Calculated properties

Task: estimate the rev-vdW-DF2//r2SCAN+rVV10 result for the reaction HF(g) → HF(surface, split or whole) on HF/hydroxylated In2O3(111) (bixbyite, 4.5 HF per nm² adsorbed on a surface with 3.4 bridging OH per nm²) (1.78 nm² supercell) (remark: not checked against measurements; a rebuilt layer, which a real surface needn't reach).
Answer: mean reaction energy (from zero up to this coverage) -1.20 eV and mean reaction energy (from 3.4 per nm² up to this coverage) -0.98 eV

Q: What does transition-state theory on optB88-vdW//r2SCAN+rVV10 give for the reaction HfCp(NMe2)3 → C11H22HfN3* + H* (by C-H scission; HfCp(NMe2)3 = (cyclopentadienyl)tris(dimethylamido)hafnium) at a full inhibitor layer of pyridine (bound by pyridine → C5H4N* + ½ H2; 4.7 per nm²) on bare W(110) surface (10 Pa gas pressure, 1.48 nm² cell) (remark: not checked against measurements; with estimated vibrations)?
A: The Arrhenius activation energy of the reaction from the adsorbed state (250 °C) is 3.00 eV, the log10 of the rate constant of the reaction from the adsorbed state in s⁻¹ (250 °C) is -20.7 and the log10 of the reaction probability per collision (250 °C) is -32.4.

Task: estimate the r2SCAN with HSE06 band edges result for an arsenic interstitial defect in beta-silicon carbide (remark: a lower state may be missing; the guest may have taken a host atom's site).
Answer: zero phonon line (hole capture at charge +1) 1.23 eV, relaxation energy (hole capture at charge +1) 0.37 eV, mean phonon energy (hole capture at charge +1) 122 meV, lower bound on the Huang Rhys factor (hole capture at charge +1) 3.1, classical barrier to nonradiative capture (hole capture at charge +1) 0.50 eV and emission width at 300 K (hole capture at charge +1) 0.51 eV

Task: estimate the scalar-relativistic CCSD(T) result for the Ir–Ir pair (neutral atoms, isolated) (ΔE = E_pair − ΣE_atom, lowest electronic state identified) (remark: not checked against measurements).
Answer: interaction energy (0.45 Å apart) 7772.6 eV, interaction energy (0.5 Å apart) 5429.9 eV and interaction energy (1 Å apart) 309.2 eV

Q: What does PBE0-D3(BJ)/SMD//B3LYP-D4 give for the aqueous cleavage of the Si-H bond of Si(BH3⁻)(SiH3)(OH)-H (a cluster model of silicon with boron) by water (+3 explicit H2O, pure H2O, direct, no adduct) (remark: this method missed its lab check; the change with temperature is unreliable)?
A: The log10 of the Eyring rate per bond in s⁻¹ (80 °C, in pure water) is -8.6 and the log10 of the Eyring rate per bond in s⁻¹ (160 °C, in pure water) is -6.3.

Q: What does HSE06 ΔSCF on r2SCAN+rVV10 geometries give for a Cl atom (in Cl2MoO; bonded to Mo; one of 2 alike) of reacted MoO2Cl2 (split into Cl2MoO (on N) and O (on Si)) on Si(100)-(2×1) with every dimer capped by one NH2 and one H, the NH2 groups aligned on one side of the row (surface concentration Γ = 0.85 nm⁻²) (remark: not checked against measurements; other products may be lower)?
A: The core-level Cl 2p3/2 binding-energy shift (relative to Cl bonded to Mo in gaseous MoO2Cl2) is -5.07 eV.

Task: estimate the PBEsol + Boltzmann transport with electron-phonon scattering result for YAg2In [Fm-3m] (remark: the same calculation in r2SCAN missed its lab check on Hall coefficients for a constant mean free path).
Answer: ordinary weak-field Hall coefficient at 295 K (negative if electron-like) 0.598 ×10⁻¹⁰ m³/C and phonon-limited Hall mobility at 295 K 3.0 cm²/(V s)

Q: What does HSE06 + Boltzmann transport with a constant relaxation time give for BaZn2 [C2/c] (r²SCAN geometry, cell setting with c < b < a) (remark: the same calculation in r2SCAN missed its lab check on Hall coefficients for a constant mean free path; in the main functional it relaxed into a higher symmetry; the mean Hall coefficient's sign depends on the scattering that is assumed)?
A: The ordinary weak-field Hall coefficient at 295 K (negative if electron-like) (averaged over directions) is -0.272 ×10⁻¹⁰ m³/C.

Q: What does RPBE on rescaled rev-vdW-DF2 geometries give for Ti in place of one Ni atom 2.0 Å below the ferromagnetic Ni(111) surface (remark: the same calculation in rev-vdW-DF2 missed its lab check on pure metals)?
A: The substitution energy (Ti taken from solid Ti, Ni returned to ferromagnetic solid Ni) is -1.64 eV and the segregation energy (from the like site 4.0 Å deep, negative if this site is favored) is -0.25 eV.

Q: What does HSE06//r2SCAN+rVV10 give for the reaction HF(g) → HF(surface, split or whole) on β-Si3N4(0001) with 6.0 NH2 and 6.0 NH per nm², after adsorbing 4.0 HF per nm² (1.50 nm² supercell) (remark: not checked against measurements)?
A: The mean reaction energy (from zero up to this coverage) is -1.04 eV and the mean reaction energy (from 2.7 per nm² up to this coverage) is -1.02 eV.

Q: What does transition-state theory on r2SCAN+rVV10 give for the reaction HfCp2Cl2 → Hf(C5H5)2Cl* + Cl* (HfCp2Cl2 = dichlorobis(cyclopentadienyl)hafnium) on amorphous Al2O3 with 7.2 OH/nm² (10 Pa gas pressure, 1.11 nm² cell) (remark: this method missed its lab check on sticking probabilities; one patch of a glass that a learned potential made; the product can fall back, so it assumes a further step that takes 1 s; the product isn't quite the equation's; the slab has a lower form)?
A: The log10 of the net rate per site in s⁻¹, ignoring competing reactions (150 °C) is 1.0, the log10 of the net rate per site in s⁻¹, ignoring competing reactions (250 °C) is -1.2, the log10 of the net rate per site in s⁻¹, ignoring competing reactions (350 °C) is -3.4 and the log10 of the net rate per site in s⁻¹, ignoring competing reactions (450 °C) is -4.9.

Q: What does HSE06 on r2SCAN geometries give for a Ga atom (bonded to 6 O; to 5 O without the defect; 4.00 Å from the defect) at an O vacancy holding two H (charge +2; as one H on metal and a hydroxyl; the missing O was bonded to 1 In and 2 Ga; nearest metals Ga at 1.8 Å, In at 2.1 Å, Ga at 2.2 Å, In at 3.3 Å and Ga at 3.6 Å) in indium gallium oxide (amorphous, 1 In per 2 Ga) (remark: such values missed their lab check; a learned potential made the glass; the structure isn't a minimum in HSE06)?
A: The quadrupole coupling C_Q of ⁷¹Ga is -9.2 MHz.

Task: estimate the r2SCAN+rVV10 result for polar orthorhombic (Pca21) Hf0.5Zr0.5O2 with Te on 3.12% of the cation sites (stress-free, one quasi-random Zr16Hf15TeO64 cell, uniform polarization reversal with oxygen crossing the cation planes, through Pbcm) (remark: not checked against measurements).
Answer: switching barrier 153.8 meV per formula unit, energy of the reversed state relative to the start, with the dopants left in place 0.5 meV per formula unit and spontaneous polarization (half the charge switched along c) 68.8 μC/cm²

Task: estimate the harmonic transition-state theory on RPBE//rev-vdW-DF2 result for the reaction (EtCp)* → cyclo[C(CHCH3)CHCHCHCH]* + H* on Ru(10-11).
Answer: log10 of the forward rate constant in s⁻¹ (200 °C) 13.0, log10 of the forward rate constant in s⁻¹ (300 °C) 13.1, log10 of the forward rate constant in s⁻¹ (400 °C) 13.1 and log10 of the backward rate constant in s⁻¹ (300 °C, per site at unit coverages) 7.6

Task: estimate the r2SCAN+rVV10 result for polar orthorhombic (Pca21) ZrO2 with Ce on 6.25% of the cation sites ((111) film at -3% biaxial strain, one quasi-random Zr30Ce2O64 cell, uniform polarization reversal through the tetragonal structure).
Answer: volume per cation site (at the transition state) 33.67 Å³ and computed band gap (at the transition state) 2.65 eV

Task: estimate the r2SCAN+rVV10 result for magnesium- and tin-codoped wurtzite GaN, with 4.17% and 4.17% of cation sites occupied, respectively (fully relaxed Ga44Mg2Sn2N48 supercell, one special quasi-random structure).
Answer: volume per cation site 23.00 Å³, c/a ratio 1.626 and mean internal parameter u 0.3772

Q: What does transition-state theory on optB88-vdW//r2SCAN+rVV10 give for the reaction Mo(NMe2)4 → C8H23MoN4* + H* (by C-H scission; Mo(NMe2)4 = tetrakis(dimethylamido)molybdenum) on bare Co(0001) surface (10 Pa gas pressure, 0.84 nm² cell) (remark: r2SCAN+rVV10 missed its lab check on sticking probabilities; crowded by its periodic images; with estimated vibrations)?
A: The log10 of the net rate per site in s⁻¹, ignoring competing reactions (150 °C) is 4.2, the log10 of the net rate per site in s⁻¹, ignoring competing reactions (250 °C) is 4.1, the log10 of the net rate per site in s⁻¹, ignoring competing reactions (350 °C) is 4.1 and the log10 of the net rate per site in s⁻¹, ignoring competing reactions (450 °C) is 4.1.

Task: estimate the ωB97M-V//ωB97X-D3(BJ) result for the gas-phase dissociative ionization e⁻ + AcOEt → OEt⁺ (rearranged) + CH3CO + 2 e⁻ (parent molecule: ethyl acetate).
Answer: thermochemical threshold energy at 0 K 10.45 eV

Q: What does transition-state theory on HSE06-D3(BJ)//r2SCAN+rVV10 give for the reaction O-H* + HfCpCl3 → O-HfCl3* + CpH (HfCpCl3 = trichloro(cyclopentadienyl)hafnium) at a full inhibitor layer of bis(dimethylamino)dimethylsilane (bound by SiMe2(NMe2)2 + H* → SiC4H12N* + C2H7N; 1.7 per nm²) on amorphous HfO2 with 6.7 OH/nm² (10 Pa gas pressure, 1.19 nm² cell) (remark: not checked against measurements; one patch of a glass that a learned potential made; with estimated vibrations)?
A: The log10 of the net rate per site in s⁻¹, ignoring competing reactions (150 °C) is -8.9, the log10 of the net rate per site in s⁻¹, ignoring competing reactions (250 °C) is -7.6 and the log10 of the net rate per site in s⁻¹, ignoring competing reactions (350 °C) is -6.7.

Task: estimate the PBEsol + Boltzmann transport with a constant mean free path result for Lu5Tl3 [P63/mcm] (r²SCAN geometry) (remark: the same calculation in r2SCAN missed its lab check; the mean Hall coefficient's sign depends on the scattering that is assumed).
Answer: ordinary weak-field Hall coefficient at 295 K (negative if electron-like) (field along a) 1.95 ×10⁻¹⁰ m³/C, ordinary weak-field Hall coefficient at 295 K (negative if electron-like) (field along c) -1.58 ×10⁻¹⁰ m³/C and ordinary weak-field Hall coefficient at 295 K (negative if electron-like) (averaged over directions) 0.772 ×10⁻¹⁰ m³/C

Task: estimate the r2SCAN+rVV10 result for the reaction H(g) → H(surface) on initially bare Ir(100), after adsorbing 20.4 H per nm² (1.18 nm² cell) (remark: this method missed its lab check).
Answer: mean reaction energy (from zero up to this coverage) -3.04 eV

Task: estimate the RPBE result for atomic N adsorbed on TiN(111), with a full layer of O in the places of the next N, and H on one O in three (at an adsorbate coverage of 1.08 per square nanometre) (remark: an idealized termination; a bond of the surface opens).
Answer: shortest bond from adsorbate N to surface Ti 1.86 Å

Q: What does ωB97M-V//r2SCAN+rVV10 give for a full inhibitor layer of butanethiol (bound by BuSH + NH2* → C4H9S* + NH3) on amorphous Si2N2O with 1.7 NH2, 3.4 OH and 3.4 NH per nm² (1.18 nm² cell, 1.7 molecules per nm²) (remark: r2SCAN+rVV10 missed its lab check on layers' densities and losses; another form might fill its gaps; one patch of a glass that a learned potential made; the slab has a lower form; this layer may not form)?
A: The mean reaction energy per molecule is -0.29 eV and the reaction energy of putting back the most weakly held molecule is -0.25 eV.

Task: estimate the B2GP-PLYP-D3(BJ)//ωB97X-D3(BJ) result for gaseous PtCl4 (name: platinum tetrachloride) (remark: not checked against measurements; an electronic state is unsure).
Answer: vertical ionization energy 10.96 eV